DFT results

Task: estimate the r²SCAN result for Ni6Zn2Al (P-62m).
Answer: atomic volume 11.3 A^3/atom